Calculations on Nb3In (Pm-3n) (+1% biaxial strain in the (110) plane, other dimensions held) with r2SCAN yield a mean distance to the nearest neighbour of 2.743 Å, a shortest distance from Nb to its first shell of neighbours of 2.656 Å and a longest distance from Nb to its first shell of neighbours of 3.294 Å. Calculations on Ag1 Ba1 Ga3 (I4mm) (+2.4% biaxial strain in the (001) plane, other dimensions held) with r2SCAN yield a mean distance to the nearest neighbour of 2.881 Å, a shortest distance from Ag to its first shell of neighbours of 2.708 Å and a longest distance from Ag to its first shell of neighbours of 2.746 Å. With r2SCAN, we obtain for H1 In1 Rb1 Sb1 (P3m1) (on the lattice of RbGaSbH) a mean distance to the nearest neighbour of 2.260 Å and a mean distance from the In site to its first shell of neighbours of 1.801 Å. Calculations on TaNbCr4 (F-43m) (on the lattice of HfNbCr4) with r2SCAN yield a mean distance to the nearest neighbour of 2.610 Å and a mean distance from the Ta site to its 16 nearest neighbours of 2.926 Å. With r2SCAN, we obtain for Al1 La1 Zn1 (Imm2) (+2% biaxial strain in the (001) plane, other dimensions held) a mean distance to the nearest neighbour of 2.831 Å, a shortest distance from Zn to its first shell of neighbours of 2.643 Å and a longest distance from Zn to its first shell of neighbours of 3.017 Å. Calculations on CdRh$_2$O$_4$ spinel (on the lattice of ZnRh2O4) with r2SCAN yield a mean distance to the nearest neighbour of 2.013 Å and a mean distance from the Cd site to its 4 nearest neighbours of 2.085 Å. Calculations on scandium niobate (C2/m) (on the lattice of AlNbO4) with r2SCAN yield a mean distance to the nearest neighbour of 1.862 Å and a mean distance from the Sc site to its 6 nearest neighbours of 2.008 Å. Calculations on Mg1 Pb1 Sn1 Te4 Zn1 (P2/m) (on the lattice of MgPbCdSnTe4) with r2SCAN yield a mean distance to the nearest neighbour of 3.053 Å and a mean distance from the Zn site to its 6 nearest neighbours of 2.976 Å. Calculations on As1 Rb1 Sn1 (R3m) (on the lattice of KSnAs) with r2SCAN yield a mean distance to the nearest neighbour of 2.947 Å and a mean distance from the Rb site to its 14 nearest neighbours of 3.834 Å. Calculations on Ir1 Ru2 Sc3 (P4/mmm) (on the lattice of Sc3Ru2Ni) with r2SCAN yield a mean distance to the nearest neighbour of 2.745 Å and a mean distance from the Ir site to its 14 nearest neighbours of 2.948 Å. Calculations on Mo1 Na2 O2 Se2 (C2/c) (on the lattice of Na2MoO2S2) with PBEsol yield a mean distance to the nearest neighbour of 2.086 Å and a mean distance from the Se site to its first shell of neighbours of 2.339 Å. Calculations on ordered Zn$_{0.25}$Hg$_{0.75}$Te (R3m) (on the lattice of ZnCd3Te4) with r2SCAN yield a mean distance to the nearest neighbour of 2.766 Å and a mean distance from the Hg site to its 4 nearest neighbours of 2.823 Å. Calculations on 1T-vanadium disulfide (+3.38% shear strain between [11-20] and [0001]) with r2SCAN+D3(BJ) yield a mean distance to the nearest neighbour of 2.349 Å, a shortest distance from S to its first shell of neighbours of 2.349 Å and a longest distance from S to its first shell of neighbours of 2.354 Å. With HSE06, we obtain for alpha-cristobalite SiO2 (P41212) (+2% biaxial strain in the (110) plane, other dimensions held) a mean distance to the nearest neighbour of 1.609 Å, a shortest distance from Si to its first shell of neighbours of 1.609 Å and a longest distance from Si to its first shell of neighbours of 1.609 Å. With r2SCAN, we obtain for TiS (P63/mmc) (+1.5% shear strain between [11-20] and [1-100]) a mean distance to the nearest neighbour of 2.472 Å, a shortest distance from S to its first shell of neighbours of 2.472 Å and a longest distance from S to its first shell of neighbours of 2.481 Å. Calculations on B1 Co3 Ti1 (Pm$\bar{3}$m) (on the lattice of ZrCo3B) with r2SCAN (remark: doubtful) yield a mean distance to the nearest neighbour of 2.078 Å and a mean distance from the Ti site to its 12 nearest neighbours of 2.715 Å. Calculations on TaNbPd2 (P4mm) (on the lattice of TaVPd2) with r2SCAN yield a mean distance to the nearest neighbour of 2.638 Å and a mean distance from the Nb site to its 14 nearest neighbours of 2.906 Å. With r2SCAN, we obtain for Ge1 Mo1 N4 Na2 (I$\bar{4}$) (+1.6% uniaxial strain along [001], other dimensions held) a mean distance to the nearest neighbour of 2.007 Å, a shortest distance from Ge to its first shell of neighbours of 1.847 Å and a longest distance from Ge to its first shell of neighbours of 1.847 Å. With r2SCAN, we obtain for Ag3 Mg2 Sc2 (R$\bar{3}$m) (on the lattice of Mg2Sc2Pt3) a mean distance to the nearest neighbour of 2.686 Å and a mean distance from the Ag site to its first shell of neighbours of 2.916 Å. With r2SCAN, we obtain for Ge1 S1 Se1 Sn1 (R3m) (+4.5% biaxial strain in the (0001) plane, other dimensions held) a mean distance to the nearest neighbour of 2.727 Å, a shortest distance from Ge to its first shell of neighbours of 2.712 Å and a longest distance from Ge to its first shell of neighbours of 3.221 Å. With PBEsol, we obtain for ordered Ga$_{0.5}$Al$_{0.5}$P (R$\bar{3}$m) (+3% biaxial strain in the (0001) plane, other dimensions held) a mean distance to the nearest neighbour of 2.331 Å, a shortest distance from Al to its first shell of neighbours of 2.432 Å and a longest distance from Al to its first shell of neighbours of 2.616 Å. With r2SCAN, we obtain for Al4 N3 Sb1 (Pmm2) (on the lattice of Al4N3As) a mean distance to the nearest neighbour of 1.972 Å and a mean distance from the Sb site to its 4 nearest neighbours of 2.569 Å. With r2SCAN, we obtain for Mo2 Nb1 Ti1 (Imm2) (on the lattice of NbWMo2) a mean distance to the nearest neighbour of 2.703 Å and a mean distance from the Ti site to its 8 nearest neighbours of 2.795 Å. Calculations on Bi1 Cd1 In1 Te1 (R3m) (on the lattice of CdInSbTe) with r2SCAN yield a mean distance to the nearest neighbour of 2.838 Å and a mean distance from the Bi site to its 4 nearest neighbours of 2.845 Å. Calculations on Al4 Ga1 P1 Sb4 (R3m) (+3% biaxial strain in the (0001) plane, other dimensions held) with r2SCAN yield a mean distance to the nearest neighbour of 2.622 Å, a shortest distance from P to its first shell of neighbours of 2.394 Å and a longest distance from P to its first shell of neighbours of 2.617 Å. Calculations on O8 Si1 Sn6 (F$\bar{4}$3m) (+2.25% shear strain between [110] and [001]) with r2SCAN yield a mean distance to the nearest neighbour of 1.933 Å, a shortest distance from O to its first shell of neighbours of 1.632 Å and a longest distance from O to its first shell of neighbours of 2.102 Å. With r2SCAN, we obtain for GeSi3 (Cc) (+3% uniaxial strain along [100], other dimensions held) a mean distance to the nearest neighbour of 2.351 Å, a shortest distance from Si to its first shell of neighbours of 2.320 Å and a longest distance from Si to its first shell of neighbours of 2.474 Å. Calculations on Al1 F1 K2 O2 (P$\bar{3}$m1) (on the lattice of K2RhO2F) with r2SCAN yield a mean distance to the nearest neighbour of 2.310 Å and a mean distance from the Al site to its 6 nearest neighbours of 2.094 Å. Calculations on Cu1 Mg2 Sc1 (F$\bar{4}$3m) (on the lattice of Mg2ScPd) with r2SCAN yield a mean distance to the nearest neighbour of 2.901 Å and a mean distance from the Cu site to its 8 nearest neighbours of 2.901 Å. With r2SCAN, we obtain for Ag1 Ca1 Mg1 Si2 (I$\bar{4}$m2) (on the lattice of CaAgZnSi2) a mean distance to the nearest neighbour of 2.562 Å and a mean distance from the Mg site to its 4 nearest neighbours of 2.575 Å. Calculations on diindium pentatelluride (I4/m) (-4.5% biaxial strain in the (001) plane, other dimensions held) with r2SCAN yield a mean distance to the nearest neighbour of 2.848 Å, a shortest distance from In to its first shell of neighbours of 2.820 Å and a longest distance from In to its first shell of neighbours of 2.820 Å. Calculations on ordered In$_{0.5}$Al$_{0.5}$N (R3m) (+3% biaxial strain in the (10-10) plane, other dimensions held) with r2SCAN yield a mean distance to the nearest neighbour of 1.981 Å, a shortest distance from In to its first shell of neighbours of 2.134 Å and a longest distance from In to its first shell of neighbours of 2.245 Å.